{"formula": "ordered NaSn₀.₅Ge₀.₅Br₃", "sg": "R3", "xc": "r2SCAN+rVV10", "calculated smallest direct band-gap energy E_g,dir [eV]": 2.73, "bandgap calculated with spin–orbit coupling (SOC) [eV]": 2.58}
{"formula": "Eu₂Co(BO₃)₂", "sg": "C2/m", "xc": "HSE06", "calculated smallest direct band-gap energy E_g,dir [eV]": 1.23}